When one Ta atom on free-standing monolayer 1T-PtSe2 with two Se vacancies, one in each face and as close as they can be is calculated with r2SCAN+rVV10 (remark: this method missed its lab check; may not be converged), the E_TS − E_free atom for penetration through the sheet is -7.51 eV and the energy relative to bulk Ta at the transition state for passing through is 0.79 eV. We ran HSE06-D3(BJ) on r2SCAN+rVV10 geometries on one Br atom on free-standing monolayer h-BN with a four-atom hole (one N and its three neighbours) whose 6 rim atoms are replaced by O (remark: r2SCAN+rVV10 missed the one such barrier measured; partly strain, at r2SCAN+rVV10's lattice constant) and found that its TS energy for crossing the sheet (free-atom reference) is 1.53 eV, its energy relative to ½ Br2 (at the transition state for passing through) is 2.68 eV and its energy relative to an adatom on the pristine sheet (at the transition state for passing through) is 1.96 eV. We ran RPBE on rev-vdW-DF2 geometries on single Pb atom on freestanding 1H-phase TaS2 monolayer with two S vacancies on opposite faces at nearest sites (remark: the same calculation in r2SCAN+rVV10 missed its lab check) and found that its E_TS − E_free atom for penetration through the sheet is -0.16 eV and its energy of the penetration transition state referenced to the adatom on the pristine sheet is 2.84 eV. We ran HSE06+rVV10 on r2SCAN+rVV10 geometries on Hf (single atom) / free-standing pristine hexagonal SiO2 bilayer (remark: the same calculation in r2SCAN+rVV10 missed its lab check) and found that its E_TS − E_free atom for penetration through the sheet is 0.80 eV. We ran rev-vdW-DF2 on r2SCAN+rVV10 geometries on one iridium atom on an unsupported, defect-free monolayer of 1T-HfS2 (remark: the same calculation in r2SCAN+rVV10 missed its lab check; may not be converged) and found that its E_TS − E_free atom for penetration through the sheet is -3.28 eV. We ran r2SCAN+rVV10 on one Si atom on free-standing graphene with a divacancy (remark: r2SCAN+rVV10 missed the one such barrier measured) and found that its TS energy for crossing the sheet (free-atom reference) is -2.59 eV. When one palladium atom on an unsupported, defect-free monolayer of 1T-HfS2 is calculated with HSE06+rVV10 on r2SCAN+rVV10 geometries (remark: the same calculation in r2SCAN+rVV10 missed its lab check; may not be converged), the E_TS − E_free atom for penetration through the sheet is -0.29 eV. When Hf single atom on free-standing 1L h-BN with a four-atom vacancy cluster (one N plus three neighbours) terminated by 6 H, one per rim atom is calculated with RPBE on r2SCAN+rVV10 geometries (remark: the same calculation in r2SCAN+rVV10 missed its lab check), the E_TS − E_free atom for penetration through the sheet is 1.06 eV and the energy of the penetration transition state referenced to the adatom on the pristine sheet is 1.19 eV.